{"formula": "W2Mo3S3Se7", "sg": "Cm, monoclinic", "case": "nanosheet, 1 monolayer", "xc": "rVV10", "enthalpy of formation [eV atom⁻¹]": -0.57}
{"formula": "monoclinic Cr3Te4", "xc": "PET-OMat-S (machine-learned potential)", "mean atomic volume [Å3/atom]": 24.9}